First-principles data

Within r2SCAN meta-GGA, Ca₂BO₃Cl [P2₁/c] is found to have a mean Ca on-site force constant of 132 N/m, a mean B on-site force constant of 616 N/m, a mean O on-site force constant of 304 N/m and a mean Cl on-site force constant of 55 N/m.
Fe₂CaSrAs₂F₂ [P4mm] was studied in r2SCAN meta-GGA, where its mean Sr on-site force constant equals 105 N/m, its mean Ca on-site force constant equals 84 N/m, its mean Fe on-site force constant equals 133 N/m, its mean As on-site force constant equals 139 N/m and its mean F on-site force constant equals 79 N/m.
Within r2SCAN+U, MnGeB₂O₆ [R-3] is found to have a mean Mn on-site force constant of 125 N/m, a mean Ge on-site force constant of 430 N/m, a mean B on-site force constant of 625 N/m and a mean O on-site force constant of 362 N/m.
Within r2SCAN+rVV10, C₃H₃N₃O₂ [P2₁/c] is found to have a mean C on-site force constant of 833 N/m, a mean H on-site force constant of 227 N/m, a mean O on-site force constant of 394 N/m and a mean N on-site force constant of 795 N/m.
ZnCa₃Ge₅O₁₄ [P321] was studied in r2SCAN meta-GGA, where its mean Ca on-site force constant equals 108 N/m, its mean Zn on-site force constant equals 157 N/m, its mean Ge on-site force constant equals 556 N/m and its mean O on-site force constant equals 257 N/m.
W₃RbCl₉ [P-3] was studied in r2SCAN+U, where its mean Rb on-site force constant equals 15 N/m, its mean W on-site force constant equals 266 N/m and its mean Cl on-site force constant equals 104 N/m.
CaMg6ZnO8 [P4/mmm] was studied in r2SCAN meta-GGA, where its mean Ca on-site force constant equals 300 N/m, its mean Mg on-site force constant equals 154 N/m, its mean Zn on-site force constant equals 166 N/m and its mean O on-site force constant equals 175 N/m.
Within r2SCAN meta-GGA, indium titanate [Cmcm] is found to have a mean In on-site force constant of 283 N/m, a mean Ti on-site force constant of 330 N/m and a mean O on-site force constant of 203 N/m.
Within r2SCAN meta-GGA, In2CrTeO8 [Cmmm] is found to have a mean In on-site force constant of 288 N/m, a mean Cr on-site force constant of 358 N/m, a mean Te on-site force constant of 660 N/m and a mean O on-site force constant of 230 N/m.
Within r2SCAN+rVV10, TaBa₃As₃O [Pnma] is found to have a mean Ba on-site force constant of 72 N/m, a mean Ta on-site force constant of 414 N/m, a mean As on-site force constant of 111 N/m and a mean O on-site force constant of 194 N/m.
CrCaP₂O₇ [P-1] was studied in r2SCAN+U, where its mean Ca on-site force constant equals 126 N/m, its mean Cr on-site force constant equals 191 N/m, its mean P on-site force constant equals 1024 N/m and its mean O on-site force constant equals 360 N/m.
Within r2SCAN+rVV10, Rb2AgNbSe4 [Fddd] is found to have a mean Rb on-site force constant of 24 N/m, a mean Ag on-site force constant of 66 N/m, a mean Nb on-site force constant of 351 N/m and a mean Se on-site force constant of 114 N/m.
MoGaO₄ [I4₁md] was studied in r2SCAN+U, where its mean Ga on-site force constant equals 259 N/m, its mean Mo on-site force constant equals 510 N/m and its mean O on-site force constant equals 241 N/m.
Within r2SCAN+rVV10, Bi₅AgSe₈ [F-43m] is found to have a mean Ag on-site force constant of 35 N/m, a mean Bi on-site force constant of 88 N/m and a mean Se on-site force constant of 72 N/m.
Within r2SCAN meta-GGA, BaH2SiP4O14 [P-1] is found to have a mean Ba on-site force constant of 79 N/m, a mean H on-site force constant of 184 N/m, a mean Si on-site force constant of 496 N/m, a mean P on-site force constant of 1055 N/m and a mean O on-site force constant of 411 N/m.
SnCdTl₂S₄ [I-42m] was studied in r2SCAN+rVV10, where its mean Tl on-site force constant equals 28 N/m, its mean Cd on-site force constant equals 88 N/m, its mean Sn on-site force constant equals 227 N/m and its mean S on-site force constant equals 101 N/m.